Computed values

[PBEsol] wurtzite CdS, (101̄0)-plane biaxial strain: +1%: me* = 0.12 mₑ [experiment: unstrained CdS (P63mc): electron mass = 0.2 m_e (300 K)]
[PBEsol] Ruddlesden-Popper ZrBa₂O₄ [I4/mmm, tetragonal]: theoretical band-gap energy = 2.98 eV